Simulation summary

DFT (r2SCAN) gives a neutral Ag-on-Co antisite in Ru6CoAg (space group P4/mmm) (32-atom cell) a DOS within ~0.4 eV of E_F of 1.290 states/eV per atom.
DFT-PBEsol predicts that a Si-for-Ga substitution (site 5 of 5) in Ga5AlN3As3 (space group P3m1) (1 out of 15) has a DOS within ~0.4 eV of E_F of 0.133 states/eV per atom.
optB88-vdW gives MoIr3 (space group P6_3/mmc) a DOS within ~0.4 eV of E_F of 0.647 states/eV per atom.
DFT-PBEsol gives V4Mo2MnFe (space group Pmm2) (remark: doubtful: the average over energy may be far from the value at the Fermi level itself, and can even change the other way) a DOS within ~0.4 eV of E_F of 0.741 states/eV per atom.
DFT-PBEsol predicts that a Ga-for-Al substitution (next to 8 Al, 2 Cu and 2 Ti) in TiAgCuAl9 (space group P4mm) (1 out of 36) has a DOS within ~0.4 eV of E_F of 0.403 states/eV per atom.
DFT (r2SCAN) predicts that Ge substituting for C in Ti2GaC MAX phase (space group P63/mmc) (1 in 8) has a DOS within ~0.4 eV of E_F of 0.396 states/eV per atom.
DFT (r2SCAN) gives a neutral Pt-on-Se antisite (site 3 of 4) in TiSnPt2Se8 (space group C2/m) (calculated in a cell of 24 atoms) a DOS within ~0.4 eV of E_F of 0.291 states/eV per atom.
DFT (LDA) predicts that La4AsPTe2 (space group Pmm2) has a DOS within ~0.4 eV of E_F of 0.458 states/eV per atom.